When Zr5Te4 (I4/m) is calculated with r2SCAN+rVV10, the G is 37 GPa and the tensile modulus is 95 GPa.
When Co2 Fe5 (#166) is calculated with DFT (r2SCAN), the G is 109 GPa and the tensile modulus is 276 GPa.
When Co1 V1 (#221) is calculated with DFT (r2SCAN), the G is 74 GPa and the tensile modulus is 197 GPa.
When Co1 La1 Sb2 (#129) is calculated with DFT (r2SCAN), the G is 37 GPa and the tensile modulus is 94 GPa.
When Hg1 Mg1 Te4 Zn2 (#121) is calculated with r2SCAN+rVV10, the G is 18 GPa and the tensile modulus is 47.1 GPa.
When Fe1 Sc2 (#2) is calculated with DFT (r2SCAN), the G is 29 GPa and the tensile modulus is 76 GPa.
When Ag3 F1 O4 Se1 (#215) is calculated with DFT (r2SCAN), the G is 5 GPa and the tensile modulus is 16 GPa.
We ran r2SCAN+U on O10 Sr1 V4 (#2) and found that its G is 46 GPa and its tensile modulus is 119 GPa.
When double perovskite Sr2CaTeO6 is calculated with DFT (r2SCAN), the G is 65 GPa and the tensile modulus is 165 GPa.
We ran DFT (r2SCAN) on Fe1 Ge1 Rh2 (#139) and found that its G is 82 GPa and its tensile modulus is 218 GPa.
We ran DFT (r2SCAN) on Al3 Fe4 Ti2 (#164) and found that its G is 100 GPa and its tensile modulus is 247 GPa.
When Pb3Ga4O12 (P-1) is calculated with DFT (r2SCAN), the G is 33 GPa and the tensile modulus is 92 GPa.